DFT results

compound  space group  system  method  remark  result
monoclinic O5 Ti1 W1  #6  -2.4% uniaxial strain parallel to [001]  DFT-PBEsol  -  calculated E_gap 1.3 eV
BaSrHfTiO6  I-4  -  SevenNet-l3i5 (machine-learned potential)  -  atomic volume 14 Å^3/atom
NbAlN2  P-3m1  -  MACE-MPA-0 (machine-learned potential)  -  wavenumber of the lowest-lying optical phonon at the Brillouin zone centre (negative if imaginary) 149.5 cm-1
cubic O3 Pb1 Sb1  #225  -  MACE-MPA-0 (machine-learned potential)  doubtful  atomic volume 15 Å^3/atom
orthorhombic Ge1 Si1  #51  -  DFT-r2SCAN  -  atomic volume 21 Å^3/atom
trigonal Ga6 In2 Se5 Te3  #156  -  vdW-DF-cx  -  atomic volume 29 Å^3/atom
TaMoS4  -  sheet, +1.6% biaxial strain in its plane  DFT-PBEsol  -  WF 6.0 eV
hexagonal Fe3 Li2 O8 Te1  #186  external pressure of 3 GPa  DFT-PBE  -  electronic DOS in a window of about ±0.4 eV centered on the Fermi energy 0.578 states/eV per atom; spin polarisation of the electronic states near the Fermi level -30.01 %; maximum site-projected spin moment 3.464 μB
rhombohedral Al1 O4 Sc1 Zn1  #160  -  DFT-PBEsol  without LO-TO splitting  top zone-centre optical mode 693 cm-1
monoclinic Cd1 Cu2 O4 Sn1  #12  (001) plane strained biaxially by +1.5%  HSEsol  -  calculated E_gap 1.3 eV
W2MoGe2Si4  Cm  -4.5% uniaxial strain along [010]  TPSS  -  electronic DOS in a window of about ±0.2 eV centered on the Fermi energy 0.190 states/eV per atom
monoclinic N4 Nb1 O4 Ta3  #8  (100) plane strained biaxially by -1%  DFT-r2SCAN  doubtful  mh* (harmonic average over directions) 1.161 m_0
PdNiSi2  Pmc21  +3% biaxial strain in the (100) plane, other dimensions held  DFT-PBEsol  -  electronic DOS in a window of about ±0.2 eV centered on the Fermi energy 0.310 states/eV per atom; E_strain 26.48 meV atom⁻¹; half-trace of the in-plane stress tensor (compression negative) 9.948 GPa
Re24Ni4Al  I-43m  -  DFT-PBE  -  E_f 0.0 eV/atom
monoclinic As1 Au1 Co1 O4  #14  -  DFT-r2SCAN  -  magnetic moment 0.0 μ_B/atom
antimony triselenide  -  two-dimensional structure  DFT-PBE  -  CBM depth below vacuum 5.0 eV